DFT results

intermetallic SrAuZn2Al (I4mm); r²SCAN; states at the Fermi level per eV per atom of its element (Sr 4d) 0.80; states at the Fermi level per eV per atom of its element (Au 5d) 0.077; states at the Fermi level per eV per atom of its element (Zn 3d) 0.010; states at the Fermi level per eV per atom of its element (Al 3p) 0.67